Calculated properties

SiO2(amorphous)/HfO2(largely crystalline) with a layer of 50% W–50% Yb mixed oxide containing 10.9×10¹⁴ cations/cm² was studied in r2SCAN with HSE06's opening (remark: a learned potential made the glass; this method failed its lab check; 4f levels left out), where its calculated slab gap equals 3.575 eV. Within r2SCAN with HSE06's opening, amorphous SiO2/largely crystalline HfO2 with an oxide layer of 75% Ca and 25% Nb (remark: a learned potential made the glass) is found to have a calculated slab gap of 4.589 eV.